Calculations on TlInGeF6 (space group P3m1) with r2SCAN+SOC yield a valence spin splitting of 1 meV and a conduction spin splitting of 330 meV.
Calculations on C14H15FO3S (space group P-1) with r2SCAN+SOC yield a valence spin splitting of 0.00 meV, a valence spin splitting coefficient α of 0.00 eV Å, a conduction spin splitting of 0.00 meV and a conduction spin splitting coefficient α of 0.00 eV Å.
Calculations on Ga(SO4)F (space group P-1) with r2SCAN+SOC yield a valence spin splitting of 0.00 meV, a valence spin splitting coefficient α of 0.00 eV Å, a conduction spin splitting of 0.00 meV and a conduction spin splitting coefficient α of 0.00 eV Å.
With r2SCAN+SOC, we obtain for C11H14Ag2I3NS2 (space group P-1) a valence spin splitting of 0.00 meV, a valence spin splitting coefficient α of 0.00 eV Å, a conduction spin splitting of 0.00 meV and a conduction spin splitting coefficient α of 0.00 eV Å.
With r2SCAN+SOC, we obtain for C5H8NO4Tl (space group P21) a valence spin splitting of 6 meV, a valence spin splitting coefficient α of 0.12 eV Å, a conduction spin splitting of 0.00 meV and a conduction spin splitting coefficient α of 0.08 eV Å.
With r2SCAN+SOC, we obtain for Sr3GeCl2 (space group Immm) a valence spin splitting of 0.00 meV, a valence spin splitting coefficient α of 0.00 eV Å, a conduction spin splitting of 0.00 meV and a conduction spin splitting coefficient α of 0.00 eV Å.
With r2SCAN+SOC, we obtain for NaP (sodium monophosphide) (space group P212121) a valence spin splitting of 3 meV and a conduction spin splitting of 0.00 meV.
Calculations on Co3RhS6 (cobalt rhodium sulfide) (space group R-3) with r2SCAN+SOC yield a valence spin splitting of 0.00 meV, a valence spin splitting coefficient α of 0.00 eV Å, a conduction spin splitting of 0.00 meV and a conduction spin splitting coefficient α of 0.00 eV Å.
With r2SCAN+SOC, we obtain for AuRhS2 (space group C2/c) a valence spin splitting of 0.00 meV, a valence spin splitting coefficient α of 0.00 eV Å, a conduction spin splitting of 0.00 meV and a conduction spin splitting coefficient α of 0.00 eV Å.
Calculations on Na2TiSi4O11·2H2O (space group P21/c) with r2SCAN+SOC yield a valence spin splitting of 0.00 meV, a valence spin splitting coefficient α of 0.00 eV Å, a conduction spin splitting of 0.00 meV and a conduction spin splitting coefficient α of 0.00 eV Å.
Calculations on ZnIn2TeS3 (space group P1) with r2SCAN+SOC yield a valence spin splitting of 9 meV, a valence spin splitting coefficient α of 0.27 eV Å, a conduction spin splitting of 7 meV and a conduction spin splitting coefficient α of 0.39 eV Å.
Calculations on C8H6O6Pb (space group P-1) with r2SCAN+SOC yield a valence spin splitting of 0.00 meV, a valence spin splitting coefficient α of 0.00 eV Å, a conduction spin splitting of 0.00 meV and a conduction spin splitting coefficient α of 0.00 eV Å.
With r2SCAN+SOC, we obtain for trirutile-type lithium hexafluorotitanate a valence spin splitting of 0.00 meV, a valence spin splitting coefficient α of 0.00 eV Å, a conduction spin splitting of 0.00 meV and a conduction spin splitting coefficient α of 0.00 eV Å.
With r2SCAN+SOC, we obtain for C16H15NO5 (space group P21) a valence spin splitting of 0.00 meV and a conduction spin splitting of 0.00 meV.
With r2SCAN+SOC, we obtain for FrIn(SeO4)2 (space group P-3) a valence spin splitting of 0.00 meV, a valence spin splitting coefficient α of 0.00 eV Å, a conduction spin splitting of 0.00 meV and a conduction spin splitting coefficient α of 0.00 eV Å.
With r2SCAN+SOC, we obtain for Cu2ZrTeSeS (space group C2/m) a valence spin splitting of 0.00 meV, a valence spin splitting coefficient α of 0.00 eV Å, a conduction spin splitting of 0.00 meV and a conduction spin splitting coefficient α of 0.00 eV Å.